r²SCAN+SOC run on Al4V4Nb3Ta [#25] finished: formation enthalpy = -0.25 eV/atom
SCAN+rVV10 run on Ga3AlAs2Bi2 [Pmm2] finished: formation enthalpy = -0.12 eV/atom